First-principles data

formula; space group; functional; relative energy of the rock-salt form by the RPA [meV per atom]
wurtzite CdTe; P63mc; the RPA on a second structure type (on r²SCAN's orbitals); 160
hexagonal barium monoxide; P6_3/mmc; the RPA on a second structure type (on r²SCAN's orbitals); -59